Calculated properties

[G0W0 from r2SCAN (with r2SCAN's spin-orbit coupling added)] monoclinic In2Ti2O7 (C2/m): calculated min. direct gap (G0W0, incl. SOC) = 5.22 eV, smallest vertical gap minus band gap by single-shot GW including spin-orbit effects = 0.00 eV
[DFT-LDA] rhombohedral Ca2Al7 (R-3m): net magnetization = 0.00 Bohr magnetons per atom